Computed values

Q: What does r²SCAN+rVV10 give for Cu₂Se₄SiTl (I4̄2m)?
A: The mean surface energy of the equilibrium shape is 0.31 J/m², the flatness of the equilibrium shape is 1, the elongation of the equilibrium shape is 1.01, the sphericity of the equilibrium shape is 0.89 and the formation energy of a 5 nm particle is -0.277 eV per atom.

Q: What does r²SCAN+rVV10 give for tolovkite (IrSbS) (P213)?
A: The mean surface energy of the equilibrium shape is 1.65 J/m², the share of the equilibrium shape on its main form of face is 49 %, the flatness of the equilibrium shape is 1, the elongation of the equilibrium shape is 1 and the formation energy of a 5 nm particle is -0.351 eV per atom.

Task: estimate the r²SCAN+rVV10 result for B₁₄Ba₃ (P4/mmm).
Answer: mean surface energy of the equilibrium shape 0.82 J/m², share of the equilibrium shape on its main form of face 74 %, flatness of the equilibrium shape 5.33, elongation of the equilibrium shape 1 and formation energy of a 5 nm particle -0.339 eV per atom

Q: What does r2SCAN give for NaScZr2B5 (P-3m1) (face: (1 1 4))?
A: The mean surface energy of the equilibrium shape is 0.89 J/m², the share of the equilibrium shape on its main form of face is 74 % and the elongation of the equilibrium shape is 1.

Task: estimate the r²SCAN+rVV10 result for CsSnTe₂ (C2/m) (remark: with most of the surface rearranged).
Answer: mean surface energy of the equilibrium shape 0.21 J/m², share of the equilibrium shape on its main form of face 42 %, flatness of the equilibrium shape 1.07, elongation of the equilibrium shape 1.17, sphericity of the equilibrium shape 0.90 and formation energy of a 5 nm particle -0.629 eV per atom

Task: estimate the r2SCAN result for KTaB2O6 (Cmc21).
Answer: mean surface energy of the equilibrium shape 0.30 J/m², share of the equilibrium shape on its main form of face 72 % and flatness of the equilibrium shape 4.59

Q: What does r2SCAN give for NaNb₂O₅ (Cmcm) (remark: with most of the surface rearranged)?
A: The mean surface energy of the equilibrium shape is 0.78 J/m², the share of the equilibrium shape on its main form of face is 23 %, the flatness of the equilibrium shape is 1.25, the elongation of the equilibrium shape is 1.02, the sphericity of the equilibrium shape is 0.94 and the formation energy of a 5 nm particle is -2.612 eV per atom.

Task: estimate the r2SCAN result for Nb2WO8 (Pmmn).
Answer: mean surface energy of the equilibrium shape 0.72 J/m², share of the equilibrium shape on its main form of face 40 %, flatness of the equilibrium shape 1.46, elongation of the equilibrium shape 1.01 and formation energy of a 5 nm particle -2.580 eV per atom